Computed values

Formula & Symmetry & System & Theory & Remark & Result \\
\hline
MoSiC$_{2}$ & No. 156 & As dopant on a C site (next to 4 Mo), 1 in 16 & PET-OMat-S (machine-learned potential) & - & energy of substitution 0.6 eV \\
ZrGeSi4N8 & Pm & - & PET-OMat-S (machine-learned potential) & doubtful: the cell and its end members may not have kept one structure & enthalpy of mixing ΔH$_{mix}$ from the P21/m end members GeSi$_{2}$N$_{4}$ and ZrSi$_{2}$N$_{4}$ 40.94 meV atom⁻¹ \\
NaCrSe2 & R-3m & neutral Na vacancy, 28-atom cell, from the pure elements & AM05 & doubtful: it includes the strain energy of another functional's geometry & E$_{f}$ 1.8 eV \\
PtPdS4 & P2/m & sheet, 2 layers & LDA & - & cleavage energy 0.6 J/m^2 \\
GeSiO$_{4}$ (010) surface & No. 14 & 4.4 Å film & r2SCAN & - & surface energy σ 1.2 J/m^2 \\
Al$_{2}$Ga$_{2}$SiO$_{8}$ & No. 12 & - & PBE & - & cell parameter a 12.14 angstrom; b-axis length 2.919 angstrom; length of lattice vector c 9.273 angstrom \\
NbSn$_{2}$ (010) surface & No. 70 & 7.4 Å film & PBE & - & work function Φ 4.1 eV \\
SbInSeTe$_{2}$ & No. 160 & 2D form, 1 layer & PBE+D3(BJ) & doubtful & electron affinity (EA) 4.3 eV \\
TaW (010) surface & No. 65 & 13.8 Å film & LDA & - & density of electronic states g(E) within roughly 0.2 eV on either side of the Fermi level 0.839 states/eV per atom \\
NbMoSe$_{4}$ & No. 8 & 2D form, 2 layers & r2SCAN+D3(BJ) & - & cleavage energy 0.5 J/m^2 \\
CrFeNiCu & P4mm & - & PBE & - & density of electronic states g(E) within roughly 0.2 eV on either side of the Fermi level 0.983 states/eV per atom; average Fermi velocity 2.644 10⁵ m/s; spin polarization P close to the Fermi level -24.38 %; largest atomic spin magnetic moment 2.273 μ_B \\
InAu$_{2}$Bi (11$\bar{2}$0) surface & No. 187 & 6.6 Å film & PBEsol & - & work function Φ 4.4 eV \\
MgMn$_{2}$O$_{4}$ & No. 88 & N dopant on an O site, 12.5% N & mBJ & not the ground state; doubtful: the cell's symmetry or starting geometry may have kept it from a lower structure & largest atomic spin magnetic moment 3.637 μ_B \\
GeSi$_{2}$N$_{4}$ & No. 9 & Al dopant on a Ge site, 1 in 4 & PBE & - & cell parameter a 6.575 angstrom; b-axis length 9.393 angstrom; length of lattice vector c 5.719 angstrom; mean dopant–neighbour distance over the 4 closest atoms 1.857 angstrom; relative variation of the volume per atom 0.117 % \\
Ga$_{2}$Al$_{2}$P$_{3}$As (010) surface & No. 8 & 9.8 Å film & HSE06@PBE & - & electron affinity (EA) 3.7 eV \\
Mg6SiSnGe & Imm2 & - & MS2 & doubtful: it includes the strain energy of another functional's geometry & ΔH$_{f}$ -0.2 eV atom⁻¹ \\
Hg5Se4Te & I-4m2 & (100) surface, 6.6 Å film & r2SCAN & - & ionization energy 5.3 eV \\
Mo & - & Pb on a lattice site, 1 in 32 & r2SCAN & - & cell parameter a 3.168 angstrom; mean dopant–neighbour distance over the 8 closest atoms 2.838 angstrom; relative variation of the volume per atom 1.299 % \\
AgCuO & No. 67 & neutral missing Ag atom, 24-atom cell, from the pure elements & PBEsol+D3 & doubtful: it includes the strain energy of another functional's geometry & E$_{f}$ 1.5 eV \\
WHfSe4 & P1 & - & vdW-DF2 & - & density of electronic states g(E) within roughly 0.4 eV on either side of the Fermi level 0.605 states/eV per atom \\
Ta$_{3}$CN$_{2}$ (010) surface & No. 38 & 9.2 Å film & r2SCAN & doubtful: it includes the strain energy of another functional's geometry & surface energy σ 3.3 J/m^2 \\
WO2 & P21/c & - & PBE & - & mean bond length at the W site for 7-fold coordination 2.086 angstrom \\
rhombohedral CsGeCl$_{3}$ (11$\bar{2}$0) surface & - & 3.9 Å film & HSE06@PBE & - & electron affinity (EA) 2.0 eV \\
Ge$_{3}$Si$_{3}$N$_{8}$ & No. 174 & - & PBEsol & - & cell parameter a 7.864 angstrom; length of lattice vector c 3.006 angstrom; mass per unit volume 4.271 g cm⁻³; average nearest-neighbor distance ⟨d$_{NN}$⟩ 1.772 angstrom; mean bond length at the Si site for 4-fold coordination 1.751 angstrom \\